First-principles data

We ran DD-RSH-CAM on Pd in an interstitial position in beta-SiC and found that its nearest-neighbour distance dNN of Pd (neighbour: C), charge +2 is 1.86 angstrom, its nearest-neighbour distance dNN of Pd (neighbour: C), charge +1 is 1.96 angstrom and its nearest-neighbour distance dNN of Pd (neighbour: C), charge 0 is 2.07 angstrom.